compound & space group & method & result \\
\hline
MgZn$_2$P$_2$ & P$\bar{3}$m1 & r2SCAN meta-GGA & rms displacement along one axis at 298 K (Mg) 0.119 Å; rms displacement along one axis at 298 K (Zn) 0.103 Å; rms displacement along one axis at 298 K (P) 0.088 Å \\
zinc-blende CdSe & F-43m & r2SCAN+rVV10 & rms displacement along one axis at 298 K (Cd) 0.149 Å; rms displacement along one axis at 298 K (Se) 0.131 Å \\
Tb3SbO7 & Cmcm & r2SCAN meta-GGA & rms displacement along one axis at 298 K (Tb) 0.076 Å; rms displacement along one axis at 298 K (Sb) 0.050 Å; rms displacement along one axis at 298 K (O) 0.083 Å \\
TmAgTe2 & P-421m, No. 113 & r2SCAN+rVV10 & rms displacement along one axis at 298 K (Ag) 0.156 Å; rms displacement along one axis at 298 K (Tm) 0.105 Å; rms displacement along one axis at 298 K (Te) 0.107 Å \\
orthorhombic cadmium diphosphide & - & r2SCAN meta-GGA & rms displacement along one axis at 298 K (Cd) 0.110 Å; rms displacement along one axis at 298 K (P) 0.094 Å \\
double perovskite lanthanum cobalt manganese oxide & P2$_1$/c & r2SCAN+U & rms displacement along one axis at 298 K (La) 0.072 Å; rms displacement along one axis at 298 K (Co) 0.062 Å; rms displacement along one axis at 298 K (Mn) 0.055 Å; rms displacement along one axis at 298 K (O) 0.084 Å \\
ordered inverse spinel dizinc titanate & - & r2SCAN meta-GGA & rms displacement along one axis at 298 K (Zn) 0.082 Å; rms displacement along one axis at 298 K (Ti) 0.076 Å; rms displacement along one axis at 298 K (O) 0.076 Å \\
trinickel bis(arsenate) & P$\bar{1}$ & r2SCAN+U & rms displacement along one axis at 298 K (Ni) 0.078 Å; rms displacement along one axis at 298 K (As) 0.062 Å; rms displacement along one axis at 298 K (O) 0.080 Å \\